First-principles data

| formula | system | theory | remark | result |
|---|---|---|---|---|
| amorphous HfF4 | ligand transfer F* + HI → I* + HF, which hands I to a top Hf atom (originally bonded to 6 F), 1.39 nm^2 surface supercell | transition-state theory on RPBE//r2SCAN+rVV10 | r2SCAN+rVV10 missed its lab check on barriers; one site of one small amorphous model | log10 of the pseudo-first-order rate constant in s⁻¹ per free site, from the gas at 1 Torr and 150 °C -9.2; log10 of the pseudo-first-order rate constant in s⁻¹ per free site, from the gas at 1 Torr and 250 °C -7.0; log10 of the pseudo-first-order rate constant in s⁻¹ per free site, from the gas at 1 Torr and 350 °C -5.6 |
| (0001)-oriented β-Si3N4 with a mixed surface termination of F (6.0 per nm²) and NH (6.0 per nm²) | ligand transfer F* + HBr → Br* + HF, which hands Br to a top Si atom (originally bonded to 3 N and 1 F), 1.50 nm^2 surface supercell | transition-state theory on rev-vdW-DF2//r2SCAN+rVV10 | r2SCAN+rVV10 missed its lab check on barriers | log10 of the pseudo-first-order rate constant in s⁻¹ per free site, from the gas at 1 Torr and 150 °C -19.5; log10 of the pseudo-first-order rate constant in s⁻¹ per free site, from the gas at 1 Torr and 250 °C -15.3; log10 of the pseudo-first-order rate constant in s⁻¹ per free site, from the gas at 1 Torr and 350 °C -12.5; base-10 logarithm of the forward rate constant in s⁻¹ at 150 °C, with the adsorbed state as the initial state -12.4; base-10 logarithm of the forward rate constant in s⁻¹ at 250 °C, with the adsorbed state as the initial state -7.8; base-10 logarithm of the forward rate constant in s⁻¹ at 350 °C, with the adsorbed state as the initial state -4.8 |
| dimerized Ge(100)-(2×1) with one terminal Ge-H bond per dimer atom | etch step (*Ge)2(*GeH)Ge• + NF3(g) → (*Ge)2(*GeH)GeF + NF2(g) (the dangling bond taking F from NF3), supercell cross-section 1.28 nm² | transition-state theory on RPBE//r2SCAN+rVV10 | r2SCAN+rVV10 missed its lab check on barriers; semilocal DFT tends to lower or remove radicals' barriers | common logarithm of the rate in s⁻¹ per empty site for crossing the barrier from the gas at 1 Torr and 25 °C -0.1; common logarithm of the rate in s⁻¹ per empty site for crossing the barrier from the gas at 1 Torr and 250 °C 1.3; common logarithm of the rate in s⁻¹ per empty site for crossing the barrier from the gas at 1 Torr and 600 °C 2.3 |
| clean GaAs(001)-c(4×4)α surface | reaction Sb(CH3)3(g) → Sb(CH3)2* + CH3* (dissociative adsorption; Sb(CH3)2 goes to the Ga atom and CH3 to the As atom) at the two atoms of one dimer (bare Ga and bare As), the block's central dimer, A_cell = 1.28 nm² | transition-state theory on HSE06-D3(BJ)//r2SCAN+rVV10 | r2SCAN+rVV10 missed its lab check on barriers; a lower path may exist | lg(r/s⁻¹) per free surface site, gas → TS, 1 Torr, 400 °C -4.9; lg(r/s⁻¹) per free surface site, gas → TS, 1 Torr, 550 °C -3.3; lg(r/s⁻¹) per free surface site, gas → TS, 1 Torr, 700 °C -2.1; base-10 logarithm of the rate constant (s⁻¹) at 400 °C, with the adsorbed state as the initial state -3.4; base-10 logarithm of the rate constant (s⁻¹) at 550 °C, with the adsorbed state as the initial state 0.0; base-10 logarithm of the rate constant (s⁻¹) at 700 °C, with the adsorbed state as the initial state 2.4 |
| α-cristobalite SiO2(101) with 4.9 single Si-OH groups per nm² | reaction O-Mn(iPr-amd)* + N2H4 → O-Mn(NHNH2)* + HiPr-amd (co-reactant's ligand exchange; following O-H* + Mn(iPr-amd)2 → O-Mn(iPr-amd)* + HiPr-amd; the grafted Mn is bonded to one O and one OH of the surface; iPr-amd = N,N'-diisopropylacetamidinato), periodic surface cell, 1.63 nm² | transition-state theory on r2SCAN+rVV10 | this method missed its lab check on barriers; a barrierless path may exist; a lower path may exist; the products lie above the transition state | lg(r/s⁻¹) per free surface site, gas → TS, 1 Torr, 400 °C 4.5; base-10 logarithm of the rate constant (s⁻¹) at 100 °C, with the adsorbed state as the initial state 4.8; base-10 logarithm of the rate constant (s⁻¹) at 200 °C, with the adsorbed state as the initial state 6.4; base-10 logarithm of the rate constant (s⁻¹) at 300 °C, with the adsorbed state as the initial state 7.5; base-10 logarithm of the rate constant (s⁻¹) at 400 °C, with the adsorbed state as the initial state 8.3 |
| defective α-AlF3(01-12) surface with one AlF3 added as an ad-unit | ligand transfer F* + SOCl2 → Cl* + SOFCl, which hands Cl to the added Al atom (originally bonded to 5 F), 1.92 nm^2 surface supercell | transition-state theory on RPBE//r2SCAN+rVV10 | r2SCAN+rVV10 missed its lab check on barriers; a lower path may exist; the barrier may be largely the molecule's release from another site | log10 of the pseudo-first-order rate constant in s⁻¹ per free site, from the gas at 1 Torr and 250 °C -20.4; log10 of the pseudo-first-order rate constant in s⁻¹ per free site, from the gas at 1 Torr and 350 °C -16.9; base-10 logarithm of the forward rate constant in s⁻¹ at 150 °C, with the adsorbed state as the initial state -15.8; base-10 logarithm of the forward rate constant in s⁻¹ at 250 °C, with the adsorbed state as the initial state -10.2; base-10 logarithm of the forward rate constant in s⁻¹ at 350 °C, with the adsorbed state as the initial state -6.4 |
| Si(100)-(2×1), with one Br on each dimer atom | etch step (*Si)2(*SiBr)SiBr + H(g) → (*Si)(*SiBr)SiHBr + *Si• (H• breaking the Si-Si back bond), 1.18 nm² cell | transition-state theory on r2SCAN+rVV10 | this method missed its lab check on barriers; semilocal DFT tends to lower or remove radicals' barriers; the saddle may be that of another motion | log10 of the pseudo-first-order rate constant in s⁻¹ per free site, from the gas at 1 Torr and 250 °C 5.6; log10 of the pseudo-first-order rate constant in s⁻¹ per free site, from the gas at 1 Torr and 600 °C 5.5 |
| H-covered AlN(0001) surface | reaction InCH3(g) + H* → InH(CH3)* (insertion in a surface bond) at a surface Al atom, H on 3 of every 4 surface atoms, 1.00 nm² slab cell | transition-state theory on RPBE//r2SCAN+rVV10 | not checked against measurements; a lower path may exist | lg(r/s⁻¹) per free surface site, gas → TS, 1 Torr, 1350 °C 2.6; lg(r/s⁻¹) per free surface site, gas → TS, 1 Torr, 1600 °C 2.6; base-10 logarithm of the rate constant (s⁻¹) at 1100 °C, with the adsorbed state as the initial state 7.0; base-10 logarithm of the rate constant (s⁻¹) at 1350 °C, with the adsorbed state as the initial state 7.9; base-10 logarithm of the rate constant (s⁻¹) at 1600 °C, with the adsorbed state as the initial state 8.6 |